an optimally tuned hybrid with spin-orbit coupling run on Cu2MgGeSe4 (space group #121) finished: calculated band-gap energy = 1.28 eV
DFT-r2SCAN run on Sb17S27 (space group #1) finished: mass per unit volume = 4.04 g/cm³, formation energy ΔE_cp relative to the most competing phases = 63 meV/atom, cohesive energy per atom = 3.03 eV atom⁻¹, density of states at the Fermi level = 0.13 per eV per atom
DFT-r2SCAN run on Zr2TiRh3 intermetallic (space group #71) finished: calculated band-gap energy = 0.00 eV
r2SCAN+rVV10 run on Sc2AgAl intermetallic (space group #123) finished: shear modulus of elasticity = 41 GPa, Young's modulus E = 107 GPa